DFT results

V4Si3GeS4 (space group I-42m)
functional: LDA
remark: doubtful: it includes the strain energy of another functional's geometry
formation energy from the elements: -0.62 eV/atom

CoNiAs (space group P-62m)
functional: TM
formation energy from the elements: -0.25 eV/atom